Simulation summary

## NbS (niobium monosulfide) (space group P-6m2), ε_[1-100] = -0.75%, uniaxial
r2SCAN results
a-axis lattice constant: 3.284 Å
lattice parameter c: 3.319 Å
calculated density: 6.663 g cm⁻³
average nearest-neighbour interatomic distance: 2.520 Å
shortest S nearest-neighbour distance: 2.520 Å
longest center-to-vertex distance in the S coordination polyhedron: 2.525 Å
measured: unstrained NbS (WC type, P-6m2): a = 3.32, c = 3.23 Å (S-poor, in equilibrium with Nb, X-ray powder diffraction)

## Cu4ZnCdAl2Te8 (space group Amm2)
r2SCAN results
a-axis lattice constant: 8.533 Å
cell length b: 8.519 Å
lattice parameter c: 12.24 Å
calculated density: 5.624 g cm⁻³
average nearest-neighbour interatomic distance: 2.596 Å
shortest Cd nearest-neighbour distance: 2.794 Å